Calculated properties

| crystal | space group | system | theory | remark | result |
|---|---|---|---|---|---|
| amorphous SiO2 with 4.1 OH per nm² | - | tris(acetylacetonato)ruthenium adsorbed on a full inhibitor layer of (dimethylamino)trimethylsilane (bound by SiMe3(NMe2) + H* → SiC3H9* + C2H7N; 2.8 per nm²), less one molecule per cell,, 1.45 nm² cell | transition-state theory on r2SCAN+rVV10 | not checked against measurements; crowded by its periodic images; one patch of a glass that a learned potential made; the slab has a lower form; with estimated vibrations | Arrhenius activation energy of molecular desorption (250 °C) 0.73 eV; log10 of the prefactor of molecular desorption in s⁻¹ (250 °C) 19.3; log10 of the rate constant of molecular desorption in s⁻¹ (150 °C) 10.6; log10 of the rate constant of molecular desorption in s⁻¹ (250 °C) 12.3 |
| monoclinic ZrO2 | P21/c | osmium atom occupying a zirconium lattice site, total magnetic moment 1 μB for q = -3 and 0 μB for q = -4, metastable configuration at q = -4 | DD-r2SCAN | one charge is never the lowest (negative U); it has rearranged away from the named sites; such values missed their lab check | relaxation energy (charge -3, from the geometry of charge -4) 0.82 eV; Huang Rhys factor (charge -3, from the geometry of charge -4) 17; effective phonon energy (charge -3, along the -3/-4 configuration coordinate) 39 meV; relaxation energy (charge -4, from the geometry of charge -3) 0.75 eV; Huang Rhys factor (charge -4, from the geometry of charge -3) 16; effective phonon energy (charge -4, along the -3/-4 configuration coordinate) 38 meV |
| rutile SnO2 | P42/mnm | vanadium atom occupying a tin lattice site | HSE | this method missed its lab check | highest stable charge 1 e; lowest stable charge -1 e |
| amorphous gallium zinc oxide with an atomic Ga:Zn ratio of 2:1 | - | Ga atom (bonded to 4 O; 2.40 Å from the defect) at an O vacancy holding one H (charge +1; as H on metal; the missing O was bonded to 3 Ga; nearest metals Ga at 1.9 Å, Ga at 2.4 Å, Ga at 2.6 Å, Ga at 3.0 Å and Zn at 3.3 Å) | LAK on r2SCAN geometries | such values missed their lab check; a learned potential made the glass; includes a lasting rearrangement of the glass; the sign means little, as η is near 1 | quadrupole coupling C_Q of ⁷¹Ga 14.6 MHz |
| the gas-phase reaction Sc(OSiMe3)3 → Sc(OSiMe3)2 + OSiMe3 | - | - | CCSD(T)//PBE0-D3(BJ) | not checked against measurements | bond dissociation enthalpy at 298 K 571.5 kJ/mol |
| freestanding (100) film of orthorhombic TiO2 (brookite, space group Pbca) with a thickness of 6 cation layers | - | indexed to lattice parameters 9.2, 5.4 and 5.1 Å, both faces N-substituted, each with 1 × (2 N for 3 O) per 28 Å² cell | one-shot HSE06 on r2SCAN+rVV10 orbitals and geometries | not checked against measurements; the k-mesh can miss a band edge | ionisation energy (mean of both faces) 6.97 eV |
| amorphous InGaZnO4 quenched at 270 K/ps | - | In atom (bonded to 6 O at 2.05 to 2.28 Å), pristine, quenched model 8 | HSE06 on r2SCAN geometries | such values missed their lab check, which had only other elements; a learned potential made the glass | quadrupole coupling C_Q of ¹¹⁵In -219 MHz |
| Cr interstitial inside the layer of free-standing monolayer 2H-MoTe2 | - | - | HSE | may be a broken-symmetry spin state; such sites, shapes and spins missed their lab check | net spin moment (charge +1) 1 μB; net spin moment (charge -2) 2 μB |
| clean Co(0001) | - | surface Co atom (bonded to 9 Co, and to Cl and Mo of the adsorbate; 0.2 Å above the adsorbate-free surface's top heavy atom) beside reacted MoOCl4 (split into Cl2MoO (on Co) and 2 × Cl (on Co)), coverage 1.19 × 10¹⁴ cm⁻² | r2SCAN ΔSCF on r2SCAN+rVV10 geometries | its lab check passed, but had no case like this; other products may be lower; about the mean of a spin-split line | core-level Co 2p3/2 binding-energy shift (relative to the substrate's own line) -0.06 eV; initial-state part of the Co 2p3/2 shift (relative to the substrate's own line) -0.07 eV; final-state (screening) part of the Co 2p3/2 shift (relative to the substrate's own line) 0.01 eV |
| the aqueous cleavage of the Si-O bond of Si(OH)F2-OSiH3 (a cluster model of SiO2) by H2O2 (keeping its O-O bond) | - | 3 further explicit waters, etchant at 1 mol/L, an alternative to the lowest path found, associative path | DLPNO-CCSD(T)/CBS//B3LYP-D4 plus ωB97M-V/SMD solvation | this method missed its lab check | Gibbs energy barrier at 25 °C (largest rise from the reactants or any minimum reached first) 78.5 kJ/mol |
| amorphous gallium zinc oxide with an atomic Ga:Zn ratio of 5:1 | - | Ga atom (bonded to 3 O and 1 H; to 4 O without the defect; 1.84 Å from the defect) at an O vacancy holding two H (charge +2; as one H on metal and a hydroxyl; the missing O was bonded to 3 Ga; nearest metals Ga at 1.8 Å, Ga at 1.9 Å, Ga at 2.2 Å, Ga at 3.4 Å and Ga at 3.7 Å) | LAK on r2SCAN geometries | such values missed their lab check; a learned potential made the glass | quadrupole coupling C_Q of ⁷¹Ga 47.1 MHz |
| polar orthorhombic (Pca21) HfO2 with Co on 9.38% of the cation sites and compensating vacancies on 4.69% of the O sites | - | stress-free, one quasi-random Hf29Co3O61 cell | r2SCAN+rVV10 | not checked against measurements | Hill bulk modulus 206 GPa; Hill shear modulus 91 GPa |